First-principles data

BeHg₂Te₃ (space group Cc); the study of doping limits (r²SCAN+rVV10, against HSE06's band edges); lowest Fermi level attainable by p-type doping, referenced to the VBM: -0.44 eV; n-type Fermi-level pinning position below the conduction band edge: 0.32 eV
ScInS3 (space group Fddd); the study of doping limits (r²SCAN, against HSE06's band edges); lowest Fermi level attainable by p-type doping, referenced to the VBM: 0.93 eV; n-type Fermi-level pinning position below the conduction band edge: 0.18 eV
CdZnSeS (space group I212121); the study of doping limits (r²SCAN, against HSE06's band edges); lowest Fermi level attainable by p-type doping, referenced to the VBM: -0.23 eV; n-type Fermi-level pinning position below the conduction band edge: -0.54 eV
ordered Hf₀.₂₅Ti₀.₇₅O₂ (space group P2/c); the study of doping limits (r²SCAN, against HSE06's band edges); lowest Fermi level attainable by p-type doping, referenced to the VBM: 1.66 eV
AlSiCN (space group Pmn2₁); the study of doping limits (r²SCAN, against HSE06's band edges); lowest Fermi level attainable by p-type doping, referenced to the VBM: 0.62 eV; n-type Fermi-level pinning position below the conduction band edge: 0.44 eV
SnZrO₄ (space group P2/c); the study of doping limits (r²SCAN, against HSE06's band edges); lowest Fermi level attainable by p-type doping, referenced to the VBM: 1.28 eV; n-type Fermi-level pinning position below the conduction band edge: 0.49 eV
InY₃O₆ (space group Ia3̄); the study of doping limits (r²SCAN, against HSE06's band edges); lowest Fermi level attainable by p-type doping, referenced to the VBM: 0.79 eV; n-type Fermi-level pinning position below the conduction band edge: 0.02 eV; lower of the n-type and p-type doping limits: 0.02 eV
SnGa₄Sb₂Se (space group I4̄); the study of doping limits (r²SCAN+rVV10, against HSE06's band edges); lowest Fermi level attainable by p-type doping, referenced to the VBM: 0.23 eV; n-type Fermi-level pinning position below the conduction band edge: 0.38 eV
zinc-blende ZnS (space group F-43m); the study of doping limits (r²SCAN+rVV10, against HSE06's band edges); lowest Fermi level attainable by p-type doping, referenced to the VBM: -0.41 eV; n-type Fermi-level pinning position below the conduction band edge: 0.191 eV
Be₂GeSiN₄ (space group Pc); the study of doping limits (r²SCAN, against HSE06's band edges); lowest Fermi level attainable by p-type doping, referenced to the VBM: 1.35 eV; n-type Fermi-level pinning position below the conduction band edge: 2.68 eV
Hf2ZrN4 (space group Pnma); the study of doping limits (r²SCAN, against HSE06's band edges); lowest Fermi level attainable by p-type doping, referenced to the VBM: 0.50 eV; n-type Fermi-level pinning position below the conduction band edge: -1.132 eV
ordered In₀.₇₅Al₀.₂₅P (space group I4̄2m); the study of doping limits (r²SCAN, against HSE06's band edges); lowest Fermi level attainable by p-type doping, referenced to the VBM: -0.15 eV; n-type Fermi-level pinning position below the conduction band edge: -0.502 eV
SmKTe₂ (space group R3̄m); the study of doping limits (r²SCAN+rVV10, against HSE06's band edges); lowest Fermi level attainable by p-type doping, referenced to the VBM: -0.16 eV; n-type Fermi-level pinning position below the conduction band edge: -0.62 eV; lower of the n-type and p-type doping limits: -0.62 eV
ordered Mg₀.₅Zn₀.₅S (space group Pna2₁); the study of doping limits (r²SCAN, against HSE06's band edges); lowest Fermi level attainable by p-type doping, referenced to the VBM: 0.12 eV; n-type Fermi-level pinning position below the conduction band edge: 0.272 eV
LaTl₃O₆ (space group Ia3̄); the study of doping limits (r²SCAN, against HSE06's band edges); lowest Fermi level attainable by p-type doping, referenced to the VBM: 1.69 eV; n-type Fermi-level pinning position below the conduction band edge: -1.30 eV
In₅P₃Te₃ (space group Cm); the study of doping limits (r²SCAN+rVV10, against HSE06's band edges); lowest Fermi level attainable by p-type doping, referenced to the VBM: 0.83 eV; n-type Fermi-level pinning position below the conduction band edge: -0.39 eV
BeCdTe₂ (space group I4̄2d); the study of doping limits (r²SCAN+rVV10, against HSE06's band edges); lowest Fermi level attainable by p-type doping, referenced to the VBM: -0.61 eV; n-type Fermi-level pinning position below the conduction band edge: 0.876 eV
ordered ZnTe₀.₂₅Se₀.₇₅ (space group I4̄2m); the study of doping limits (r²SCAN+rVV10, against HSE06's band edges); lowest Fermi level attainable by p-type doping, referenced to the VBM: -0.34 eV; n-type Fermi-level pinning position below the conduction band edge: 0.017 eV
SrTiO3 (space group R3m); the study of doping limits (r²SCAN, against HSE06's band edges); lowest Fermi level attainable by p-type doping, referenced to the VBM: 1.09 eV
disilver sulfide (space group Cmcm); the study of doping limits (r²SCAN, against HSE06's band edges); lowest Fermi level attainable by p-type doping, referenced to the VBM: 0.25 eV
InZnAsTe (space group Pmn2₁); the study of doping limits (r²SCAN+rVV10, against HSE06's band edges); lowest Fermi level attainable by p-type doping, referenced to the VBM: 0.04 eV; n-type Fermi-level pinning position below the conduction band edge: 0.10 eV; lower of the n-type and p-type doping limits: 0.04 eV
Cu4ZrTe4 (space group P-43m); the study of doping limits (r²SCAN+rVV10, against HSE06's band edges); lowest Fermi level attainable by p-type doping, referenced to the VBM: 0.16 eV; n-type Fermi-level pinning position below the conduction band edge: 1.516 eV
HgCu₂GeTe₂S₂ (space group C2); the study of doping limits (r²SCAN+rVV10, against HSE06's band edges); lowest Fermi level attainable by p-type doping, referenced to the VBM: -0.14 eV; n-type Fermi-level pinning position below the conduction band edge: 0.34 eV
AlBiO₃ (space group Pcca); the study of doping limits (r²SCAN+rVV10, against HSE06's band edges); lowest Fermi level attainable by p-type doping, referenced to the VBM: 1.00 eV